Q: What does LAK on r2SCAN geometries give for an In atom (bonded to 5 O; 2.57 Å from the defect) at interstitial H (charge -1; as H on metal; nearest metals In at 1.8 Å, In at 1.9 Å, In at 2.6 Å, Zn at 3.2 Å and In at 3.6 Å) in amorphous InGaZnO4 generated with a cooling rate of 270 K/ps (remark: such values missed their lab check, which had only other elements; a learned potential made the glass; usually not the lowest form at this charge)?
A: The quadrupole coupling C_Q of ¹¹⁵In is -249 MHz.